Calculated properties

PBEsol+D3(BJ) gives monoclinic Rb2Ga2As2O (C2/m, No. 12) a reciprocal of the direction-averaged inverse hole effective mass of 0.369 m_e.

LDA+SOC gives cubic Kr (Fm-3m, No. 225) (at p = 4 GPa) a reciprocal of the direction-averaged inverse hole effective mass of 1.074 m_e.

DFT-r2SCAN gives rhombohedral B5PAs3Sb (R3m, No. 160) (biaxially strained by +1% in the (0001) plane, cell otherwise fixed) a reciprocal of the direction-averaged inverse hole effective mass of 0.271 m_e, a strain energy of 3.061 meV per atom and an average in-plane stress (tensile positive) of 3.479 GPa.

PBEsol+D3 gives chalcopyrite MgSiP2 a reciprocal of the direction-averaged inverse hole effective mass of 0.345 m_e.